{"compound": "(11-20) rhombohedral Co5Cu2 surface", "space_group": "R-3m, No. 166", "system": "6.2 Å film", "method": "PBEsol", "surface energy [J/m2]": 2.6}
{"compound": "(110) tetragonal Ta3Cr surface", "space_group": "P4/mmm, No. 123", "system": "8.9 Å film", "method": "HISS+SOC", "remark": "doubtful: it includes the strain energy of another functional's geometry", "surface energy [J/m2]": 3.0}
{"compound": "cubic SrTiF6 (strontium hexafluorotitanate)", "space_group": "Fm-3m, No. 225", "system": "(001) face, 12.8 Å film", "method": "HISS", "remark": "doubtful: it includes the strain energy of another functional's geometry", "surface energy [J/m2]": 0.3}
{"compound": "(100) tetragonal ZrCoGe surface", "space_group": "P4/nmm, No. 129", "system": "9.5 Å film", "method": "MACE-MPA-0 (machine-learned potential)", "surface energy [J/m2]": 2.1}
{"compound": "(010) orthorhombic Ca3Pd2Au surface", "space_group": "Cmmm, No. 65", "system": "7.4 Å film", "method": "MS-B86bl", "remark": "doubtful: it includes the strain energy of another functional's geometry", "surface energy [J/m2]": 0.7}
{"compound": "(010) orthorhombic SrPd2Al surface", "space_group": "Pmmn, No. 59", "system": "3.4 Å film", "method": "PET-MAD-S 1.6 (machine-learned potential)", "surface energy [J/m2]": 1.3}
{"compound": "tetragonal ZnAl2Se4 (zinc aluminum selenide)", "space_group": "I-42m, No. 121", "system": "(101) face, 4.9 Å film", "method": "vdW-DF2", "remark": "doubtful: it includes the strain energy of another functional's geometry", "surface energy [J/m2]": 0.6}
{"compound": "(10-10) trigonal Be3ZnCd2Se3Te3 surface", "space_group": "P31m, No. 157", "system": "12.2 Å film", "method": "PBEsol+D3(BJ)", "remark": "doubtful: it includes the strain energy of another functional's geometry", "surface energy [J/m2]": 0.7}
{"compound": "(111) L12 TiRh3 surface", "system": "13.2 Å film", "method": "optB88-vdW", "remark": "doubtful: it includes the strain energy of another functional's geometry", "surface energy [J/m2]": 2.4}
{"compound": "(001) orthorhombic RuNi5 surface", "space_group": "Pmmn, No. 59", "system": "10.0 Å film", "method": "HSE06", "remark": "doubtful: it includes the strain energy of another functional's geometry", "surface energy [J/m2]": 2.2}
{"compound": "(100) tetragonal Ti2NbCN2 surface", "space_group": "I4mm, No. 107", "system": "4.6 Å film", "method": "BLYP", "remark": "doubtful: it includes the strain energy of another functional's geometry", "surface energy [J/m2]": 2.6}
{"compound": "Zr2AuB2", "space_group": "Cmmm", "system": "(110) surface, 9.1 Å film", "method": "HSE06", "remark": "doubtful: it includes the strain energy of another functional's geometry", "surface energy [J/m2]": 2.7}
{"compound": "(11-20) trigonal BaZrNb2O8 surface", "space_group": "P-3m1, No. 164", "system": "8.8 Å film", "method": "r²SCAN+D3(BJ)-ATM", "surface energy [J/m2]": 2.3}
{"compound": "(010) orthorhombic Mg3PtPd surface", "space_group": "Cmcm, No. 63", "system": "15.9 Å film", "method": "rev-vdW-DF2", "remark": "doubtful: it includes the strain energy of another functional's geometry", "surface energy [J/m2]": 0.7}
{"compound": "(100) tetragonal PoGa2Se4 surface", "space_group": "I4/m, No. 87", "system": "3.8 Å film", "method": "HSE06", "remark": "doubtful: it includes the strain energy of another functional's geometry", "surface energy [J/m2]": 0.4}
{"compound": "(10-10) trigonal Co2Ga2Ge surface", "space_group": "P-3m1, No. 164", "system": "13.7 Å film", "method": "MACE-MPA-0 (machine-learned potential)", "surface energy [J/m2]": 1.7}
{"compound": "beta-ZrSi", "space_group": "Cmcm", "system": "(100) surface, 11.2 Å film", "method": "r²SCAN+D3(BJ)-ATM", "surface energy [J/m2]": 2.7}
{"compound": "(100) orthorhombic Nb3N surface", "space_group": "Pnma, No. 62", "system": "13.7 Å film", "method": "PET-MAD-S 1.6 (machine-learned potential)", "surface energy [J/m2]": 2.5}
{"compound": "(100) tetragonal PdZn3 surface", "space_group": "I4/mmm, No. 139", "system": "9.4 Å film", "method": "PBEsol", "surface energy [J/m2]": 1.4}
{"compound": "(101) tetragonal Zr2N2O surface", "space_group": "I4/mmm, No. 139", "system": "11.3 Å film", "method": "SevenNet-l3i5+D3(BJ) (machine-learned potential)", "surface energy [J/m2]": 1.0}
{"compound": "(100) tetragonal Ir2PdSi2 surface", "space_group": "P4/mbm, No. 127", "system": "17.5 Å film", "method": "HSE06", "remark": "doubtful: it includes the strain energy of another functional's geometry", "surface energy [J/m2]": 2.3}
{"compound": "(110) tetragonal Y3Pd2Al surface", "space_group": "P4/mmm, No. 123", "system": "4.9 Å film", "method": "AM05", "remark": "doubtful: it includes the strain energy of another functional's geometry", "surface energy [J/m2]": 1.2}
{"compound": "(10-11) trigonal BaCa2P2 surface", "space_group": "P-3m1, No. 164", "system": "14.5 Å film", "method": "vdW-DF2", "remark": "doubtful: it includes the strain energy of another functional's geometry", "surface energy [J/m2]": 0.5}
{"compound": "(101) tetragonal Ti3Mo2Zn surface", "space_group": "P4/mmm, No. 123", "system": "12.0 Å film", "method": "PBEsol", "surface energy [J/m2]": 2.5}
{"compound": "Ag6Cu", "space_group": "R-3", "system": "(10-11) surface, 14.2 Å film", "method": "r2SCAN", "surface energy [J/m2]": 1.1}
{"compound": "CaYRhGa", "space_group": "Amm2", "system": "(010) surface, 8.1 Å film", "method": "BEEF-vdW", "remark": "doubtful: it includes the strain energy of another functional's geometry", "surface energy [J/m2]": 0.9}
{"compound": "(100) monoclinic TeSe5 surface", "space_group": "C2, No. 5", "system": "15.8 Å film", "method": "LDA", "remark": "doubtful: it includes the strain energy of another functional's geometry", "surface energy [J/m2]": 0.6}
{"compound": "(001) wolframite-type iron tungstate surface", "system": "4.9 Å film", "method": "PBEsol", "surface energy [J/m2]": 0.9}
{"compound": "(11-20) rhombohedral LaZnAsN surface", "space_group": "R3m, No. 160", "system": "4.0 Å film", "method": "r²SCAN+SOC", "remark": "doubtful: it includes the strain energy of another functional's geometry", "surface energy [J/m2]": 0.8}
{"compound": "Mg4Pt3", "space_group": "R-3m", "system": "(0001) surface, 7.1 Å film", "method": "PET-OMAD-S (machine-learned potential)", "surface energy [J/m2]": 0.9}
{"compound": "rhombohedral Rb2O (rubidium monoxide)", "space_group": "R-3m, No. 166", "system": "(11-20) face, 4.2 Å film", "method": "PET-OMat-S (machine-learned potential)", "remark": "doubtful: the cells may differ in a second way, such as a distortion that only some of them made, so their differences needn't come from the stated change", "surface energy [J/m2]": 0.1}
{"compound": "(101) tetragonal Sr2YCu3O6 surface", "space_group": "P4/mmm, No. 123", "system": "3.6 Å film", "method": "BEEF-vdW", "remark": "doubtful: it includes the strain energy of another functional's geometry", "surface energy [J/m2]": 0.8}